Simulation summary

CaSc2ZrO6 (space group R3, no. 146), at 5 GPa by rev-vdW-DF2 → computed direct band gap 4.519 eV